{"formula": "InGaTe2", "sg": "R-3m, no. 166", "case": "tin atom occupying a gallium lattice site (Sn_Ga), on 1 of 7 sublattice sites", "xc": "PET-MAD-S 1.6 (machine-learned potential)", "substitution energy E_sub [eV]": 0.1}
{"formula": "HfTi2N3", "sg": "I4/mmm, no. 139", "case": "(110) surface, 4.3-Å-thick slab", "xc": "WC", "work function φ [eV]": 2.1}
{"formula": "MgTaReZn", "sg": "F-43m, no. 216", "case": "vanadium atom occupying a rhenium lattice site, on 1 of 8 sublattice sites", "xc": "DFT-PBEsol", "electronic density of states near the Fermi level (within about 0.4 eV) [states/eV per atom]": 0.623, "spin polarisation in the vicinity of the Fermi level [%]": -6.36, "total magnetic moment per cell [Bohr magnetons]": 1.576, "maximum spin magnetic moment on a single atom [Bohr magnetons]": 1.306}
{"formula": "Ga3As2P", "sg": "I-4m2", "case": "(100) surface, 10.0 Å film", "xc": "DFT-r2SCAN", "CBM depth below vacuum [eV]": 4.2}
{"formula": "B2 PdCu", "sg": "Pm-3m", "case": "neutral Pd-on-Cu antisite, 32-atom cell, Cu-rich", "xc": "PET-OMat-S (machine-learned potential)", "ΔEf [eV]": 0.8}
{"formula": "CrB-type ScSi", "sg": "Cmcm", "case": "(001) surface, 12.7 Å film", "xc": "DFT-PBEsol", "work function φ [eV]": 3.7}
{"formula": "Sc2GaN3", "sg": "P-3m1", "case": "(10-10) surface, 10.8 Å film", "xc": "DFT-PBEsol", "average nearest-neighbour interatomic distance [Å]": 2.048, "z_max − z_min of the slab's atomic positions [Å]": 9.726, "shortest interatomic distance [Å]": 1.894}
{"formula": "ScAgSn", "sg": "P-62m, no. 189", "xc": "DFT-PBEsol", "formation enthalpy [eV per atom]": -0.5}
{"formula": "L12-ordered Fe3Pt", "case": "neutral vacancy on the platinum sublattice (V_Pt), periodic cell with 32 atoms", "xc": "DFT-PBEsol", "electronic density of states near the Fermi level (within about 0.4 eV) [states/eV per atom]": 1.179, "spin polarisation in the vicinity of the Fermi level [%]": -39.35, "total magnetic moment per cell [Bohr magnetons]": 65.55, "maximum spin magnetic moment on a single atom [Bohr magnetons]": 2.627}
{"formula": "YCBr", "sg": "C2/m", "case": "sheet, 2 layers", "xc": "vdW-DF-cx", "work function φ [eV]": 4.7}
{"formula": "MgZn2Te3", "sg": "P3m1, no. 156", "xc": "DFT-r2SCAN", "formation enthalpy [eV per atom]": -0.7}
{"formula": "Cd2SeTe", "sg": "Pmn21", "xc": "PBEsol+D3(BJ)", "formation enthalpy [eV per atom]": -0.3}
{"formula": "MoSeTe", "sg": "P3m1", "case": "sheet, 4 layers", "xc": "DFT (LDA)", "remark": "doubtful", "CBM depth below vacuum [eV]": 5.1}
{"formula": "TaSiC2", "sg": "R3m", "xc": "DFT-r2SCAN", "electronic density of states near the Fermi level (within about 0.4 eV) [states/eV per atom]": 0.315}
{"formula": "CdCl2", "sg": "C2/m, no. 12", "case": "magnesium atom occupying a cadmium lattice site (Mg_Cd), on 1 of 12 sublattice sites", "xc": "PET-OMat-S+D3(BJ) (machine-learned potential)", "substitution energy E_sub [eV]": -2.3}
{"formula": "CdAs", "sg": "Pbca", "xc": "HSE06@PBE", "computed direct band gap [eV]": 1.004}
{"formula": "Sn3Si2GeO12", "sg": "P1", "xc": "MACE-MPA-0 (machine-learned potential)", "V/N [Å³/atom]": 16}
{"formula": "WMoTe4", "sg": "P-6m2, no. 187", "case": "neutral tellurium-on-molybdenum antisite (Te_Mo), periodic cell with 24 atoms", "xc": "rev-vdW-DF2", "computed HOMO-LUMO gap [eV]": 0.000}
{"formula": "cubic BP", "case": "(110) surface, 9.6-Å-thick slab", "xc": "DFT-HSE06", "CBM depth below vacuum [eV]": 4.8}
{"formula": "Pd4S", "sg": "P-42_1c, no. 114", "case": "(100) surface, 7.6-Å-thick slab", "xc": "DFT-r2SCAN", "work function φ [eV]": 4.9}
{"formula": "Ba3ZrTiSnO9", "sg": "Amm2, no. 38", "xc": "DFT-PBE", "crystal density [g cm⁻³]": 6.330, "average nearest-neighbour interatomic distance [Å]": 2.204, "unit-cell parameter a [Å]": 4.163, "b [Å]": 5.846, "cell parameter along the c axis [Å]": 17.54, "mean bond length at the Ti site for 6-fold coordination [Å]": 2.025}
{"formula": "GeBi2Se2Te2", "sg": "R3m, no. 160", "xc": "rev-vdW-DF2", "computed direct band gap [eV]": 0.235}
{"formula": "Pb3S2Se", "sg": "P-3m1, no. 164", "case": "indium atom occupying a lead lattice site (In_Pb) (next to 6 S), on 1 of 12 sublattice sites", "xc": "PET-OMat-S (machine-learned potential)", "substitution energy E_sub [eV]": 0.5}
{"formula": "MnPd2Li", "sg": "Fm-3m, no. 225", "case": "(110) surface, 4.3-Å-thick slab", "xc": "DFT-PBEsol", "remark": "doubtful", "electronic density of states near the Fermi level (within about 0.2 eV) [states/eV per atom]": 0.433}